Computed values

wurtzite AlN in P6_3mc, S-vacancy pair (S_N–V_N), charge -1, spin 1/2, about C1 symmetry, nucleus: S with 4 Al at 2.21 to 2.33 Å, part of the defect, 3.46 Å from the atom with the most spin by HSE (remark: the isotropic part lacks core polarization) → smallest-magnitude principal component of A(³³S) 2.55 MHz, intermediate-magnitude principal value of the ³³S hyperfine tensor 2.73 MHz, ³³S HFC tensor principal component (largest in magnitude) 3.11 MHz